{"compound": "YPd₅Si", "space_group": "P4/mmm", "system": "Au atom occupying a Pd lattice site (AuPd) (12-fold site), 1 in 20", "method": "hybrid DFT (HSE06)", "density of states within about 0.4 eV of the Fermi energy [states/eV per atom]": 0.151}
{"compound": "Sc5AsTe5", "space_group": "C2/m", "method": "DFT (PBEsol)", "density of states within about 0.4 eV of the Fermi energy [states/eV per atom]": 0.371}
{"compound": "KNa₂NiO₂", "space_group": "I4/mmm", "system": "neutral Ni monovacancy (VNi), 30-atom cell", "method": "DFT (PBEsol)", "density of states within about 0.4 eV of the Fermi energy [states/eV per atom]": 0.371, "spin polarization P close to the Fermi level [%]": -98.50, "total magnetic moment per cell [μB]": 5, "largest atomic spin magnetic moment [μB]": 0.858}
{"compound": "Ti2GeN", "space_group": "P63/mmc", "system": "Bi substituting for Ti, 6.25% Bi", "method": "DFT (PBEsol)", "density of states within about 0.4 eV of the Fermi energy [states/eV per atom]": 0.576}
{"compound": "Ni₆Sn₇Bi", "space_group": "Pm", "method": "hybrid DFT (HSE06)", "density of states within about 0.4 eV of the Fermi energy [states/eV per atom]": 0.310}
{"compound": "NiAs-type AlAs", "space_group": "P63/mmc", "system": "Cu substituting for Al, 16.7% Cu", "method": "PBEsol+D3", "density of states within about 0.4 eV of the Fermi energy [states/eV per atom]": 0.376}
{"compound": "SrZn₄Si₃", "space_group": "P4/mmm", "system": "neutral antisite Si on the Zn sublattice (SiZn), 32-atom cell", "method": "r2SCAN+SOC", "density of states within about 0.4 eV of the Fermi energy [states/eV per atom]": 0.184}
{"compound": "Hf₂CoCu₃Al₂", "space_group": "P3m1", "method": "hybrid DFT (HSE06)", "density of states within about 0.4 eV of the Fermi energy [states/eV per atom]": 0.379}
{"compound": "Mo2C", "space_group": "P-31m", "system": "Nb substituting for Mo, 1 in 18", "method": "hybrid DFT (HSE06)", "density of states within about 0.4 eV of the Fermi energy [states/eV per atom]": 0.477}
{"compound": "6R-tantalum diselenide", "space_group": "R3m", "system": "Sn atom occupying a Se lattice site (SnSe) (site 4 of 4), 25% Sn", "method": "hybrid DFT (HSE06)", "density of states within about 0.4 eV of the Fermi energy [states/eV per atom]": 0.403}
{"compound": "Fe₅Al₆", "space_group": "Immm", "method": "DFT (PBEsol)", "density of states within about 0.4 eV of the Fermi energy [states/eV per atom]": 0.881, "spin polarization P close to the Fermi level [%]": -42.86, "largest atomic spin magnetic moment [μB]": 1.770}
{"compound": "TaCr3Al2C2", "space_group": "P3m1", "method": "optB88-vdW", "density of states within about 0.4 eV of the Fermi energy [states/eV per atom]": 0.759}